Computed values

| Compound | Method | Remark | Barrier height from the adsorbed reactant to the transition state [eV] |
|---|---|---|---|
| H loss from CH₂OH* to give CHOH* and H* on the N-terminated (10-11) facet of epsilon-TaN | rev-vdW-DF2 | this method missed its lab check | 0.82 |